| Crystal | Space group | Functional | Remark | ΔEf [eV atom⁻¹] |
|---|---|---|---|---|
| Hf2Pb | Cmcm, no. 63 | MACE-MPA-0 (machine-learned potential) | - | -0.02 |
| Ni5GaAs | P4/mmm, no. 123 | HSE06 | doubtful: it includes the strain energy of another functional's geometry | -0.34 |
| Au2AgZn4 | R-3m | PET-MAD-S 1.6 (machine-learned potential) | - | -0.17 |
| RuCoAl | Cmcm, no. 63 | r²SCAN+rVV10 | - | -0.24 |
| Ta2NbAsSb2 | Amm2, no. 38 | PBEsol | - | -0.25 |
| CdInSbTe | R3m, no. 160 | SCAN | doubtful: it includes the strain energy of another functional's geometry | -0.32 |
| Hf3TaP | Pm-3m, no. 221 | SOGGA | - | -0.01 |
| Ti2S | P6_3/mmc, no. 194 | HSE06 | - | -1.10 |
| Ba2GaTaO6 | Fm-3m | PBEsol | - | -2.84 |
| Ti3AgN | P6_3/mmc, no. 194 | SCAN+rVV10 | - | -0.86 |
| LiSbSe2 | R-3m | r²SCAN | - | -0.71 |
| AuSeH | P-1, no. 2 | rev-vdW-DF2 | - | 0.02 |
| Pt3SiGe | Cmcm, no. 63 | PBEsol | - | -0.59 |
| aluminium monoxycarbide (Al2CO) | P-4m2, no. 115 | PBEsol | - | -1.27 |
| Mg3Pd2Ag3 | P-62m | SevenNet-0 (machine-learned potential) | - | -0.41 |
| TaW2MoN4 | Amm2 | r²SCAN+SOC | - | -0.52 |